Q: What does ωB97X-D3(BJ) give for the TS for the homogeneous vapor-phase exchange of ligands that converts RhCl₃ and SiH₂I₂ into RhCl₂I and SiH₂ClI (along the triplet reaction path)?
A: The breaking Rh–Cl bond length is 2.33 angstrom, the MBO of the breaking Rh–Cl bond is 0.62, the breaking Si–I bond length is 2.73 angstrom, the MBO of the breaking Si–I bond is 0.63, the incipient Rh–I bond distance is 2.54 angstrom and the MBO of the forming Rh–I bond is 0.86.

Task: estimate the ωB97X-D3(BJ) result for an intermediate complex in the ligand exchange Rh(C₂H₅)₂Cl + Zn(C₂H₅)₂ → Rh(C₂H₅)₃ + Zn(C₂H₅)Cl in the gas phase (singlet state, off-pathway, with both old and new bonds present).
Answer: rhodium–chlorine distance for the bond that the reaction cleaves 2.34 angstrom, Rh-Cl Mayer bond order (bond broken by the reaction) 0.67, zinc–carbon distance for the bond that the reaction cleaves 2.11 angstrom, Zn-C Mayer bond order (bond broken by the reaction) 0.64, d(Rh–C) for the bond formed by the reaction 2.34 angstrom and Rh-C Mayer bond order (bond formed by the reaction) 0.31

Task: estimate the ωB97X-D3(BJ) result for the product complex (PC) for the abstraction RhCl₃(g) + GeH₃(g) → RhCl₂(g) + GeH₃Cl(g) (calculated as a doublet).
Answer: rhodium–chlorine distance for the bond that the reaction cleaves 2.48 angstrom, Rh-Cl Mayer bond order (bond broken by the reaction) 0.44, d(Ge–Cl) for the bond formed by the reaction 2.20 angstrom and Ge-Cl Mayer bond order (bond formed by the reaction) 0.82

Task: estimate the ωB97X-D3(BJ) result for the reactant adduct in the vapor-phase ligand-exchange step RhCl₃ + SiH₂Cl₂ → RhHCl₂ + SiHCl₃ (spin singlet).
Answer: rhodium–chlorine distance for the bond that the reaction cleaves 2.22 angstrom, Rh-Cl Mayer bond order (bond broken by the reaction) 1.01, silicon–hydrogen distance for the bond that the reaction cleaves 1.59 angstrom, Si-H Mayer bond order (bond broken by the reaction) 0.59, d(Rh–H) for the bond formed by the reaction 1.72 angstrom and Rh-H Mayer bond order (bond formed by the reaction) 0.33